Calculated properties

Sr2ZrPt4Ga3 intermetallic (space group #115)
functional: DFT (r2SCAN)
mean Bader basin volume V_Bader of Sr: 17.9 Å3
mean Bader basin volume V_Bader of Zr: 15.4 Å3
mean Bader basin volume V_Bader of Pt: 26.5 Å3
mean Bader basin volume V_Bader of Ga: 15.8 Å3

CaMn3O6 (space group P21/c)
functional: r²SCAN+U
mean Bader basin volume V_Bader of Ca: 11.4 Å3
mean Bader basin volume V_Bader of Mn: 7.6 Å3
mean Bader basin volume V_Bader of O: 12.4 Å3

bismuth titanium oxide Bi2TiO5 (space group #15)
functional: DFT (r2SCAN)
mean Bader basin volume V_Bader of Bi: 19.1 Å3
mean Bader basin volume V_Bader of Ti: 8.5 Å3
mean Bader basin volume V_Bader of O: 16.6 Å3

Ba2Sn intermetallic (space group #225)
functional: DFT (r2SCAN)
mean Bader basin volume V_Bader of Ba: 37.3 Å3
mean Bader basin volume V_Bader of Sn: 74.9 Å3